formula & space group & case & theory & remark & result \\
\hline
TaMoN & P4/nmm & - & WC & - & electronic density of states near the Fermi level (within about 0.2 eV) 0.253 states/eV per atom \\
WTaGe$_2$Si$_2$ & P4/mmm & - & PBE & - & electronic density of states near the Fermi level (within about 0.2 eV) 0.261 states/eV per atom \\
AuCu3-type YPt$_3$ & - & biaxially strained by +1% in the (001) plane & PBEsol & - & electronic density of states near the Fermi level (within about 0.2 eV) 0.696 states/eV per atom; mean Fermi velocity ⟨v$_F$⟩ 4.014 10⁵ m/s; Drude ħω_p (rms average over x, y and z) 4.924 eV; free-carrier plasma energy in the ab plane 4.896 eV; ħω_p,c 4.979 eV; orientation-averaged ρλ product 10.40 10⁻¹⁶ Ω m² \\
L11 PtCu & - & ε$_{biax}$ = +3% in the (0001) plane, all other strains zero & r²SCAN & doubtful & electronic density of states near the Fermi level (within about 0.2 eV) 0.441 states/eV per atom \\